Q: What does HSE06+rVV10 on r2SCAN+rVV10 geometries give for one Ag atom adsorbed on 6% biaxially tensile-strained free-standing pristine monolayer 1H-MoS$_2$ (where it lands, in a periodic sheet of 81 atoms) (remark: the spin state depends on the k-mesh)?
A: The HOMO energy relative to the vacuum level on the atom's side is -5.32 eV and the lowest unoccupied eigenvalue aligned to the electrostatic vacuum potential on the atom's side is -4.87 eV.